Within r²SCAN+rVV10, the reaction Al-O + H2 → Al-H + H-O of one molecule with one Al-O bond in amorphous LaAlO₃ network (at one 1.76 Å bond picked for a low transition state, with the attacked Al bonded to 4 O, and the leaving O to 1 Al and 3 La at angles of 84°, 123° and 131° to the bond, with the molecule beside it, before it reacts) (remark: a learned potential made the glass; other bonds change too) is found to have a q_Bader(attacked Al) of 2.47 e, a net atomic charge of the leaving O from Bader analysis of -1.54 e, a q_Bader(attacking H of the molecule) of -0.03 e and a Bader charge on the transferred H atom of 0.00 e.

Within r²SCAN+rVV10, the reaction Al-O + H2 → Al-H + H-O of one molecule with one Al-O bond in amorphous Zr₂Al₂O₇ network (at one 1.86 Å bond picked for a low transition state, with the attacked Al bonded to 5 O, and the leaving O to 2 Al and 2 Zr at angles of 90°, 132° and 140° to the bond, with the molecule beside it, before it reacts) (remark: a learned potential made the glass) is found to have a q_Bader(attacked Al) of 2.50 e, a net atomic charge of the leaving O from Bader analysis of -1.52 e, a q_Bader(attacking H of the molecule) of -0.14 e and a Bader charge on the transferred H atom of 0.08 e.

The reaction Al-O + NH3 → Al-NH2 + H-O of one molecule with one Al-O bond in amorphous Al₂SiO₅ network (at one 1.72 Å bond picked for a low transition state and for a low product, with the attacked Al bonded to 4 O, and the leaving O to 2 Al at an angle of 169° to the bond, at the transition state) was studied in r²SCAN+rVV10 (remark: a learned potential made the glass; other bonds change too; the attacked bond doesn't fully break), where its q_Bader(attacked Al) equals 2.51 e, its net atomic charge of the leaving O from Bader analysis equals -1.52 e, its q_Bader(N of the molecule) equals -1.58 e and its Bader charge on the transferred H atom equals 0.62 e.